| formula | symmetry | functional | bulk modulus K [GPa] |
|---|---|---|---|
| Sc5CN4 | I4/m | DFT-r2SCAN | 201 |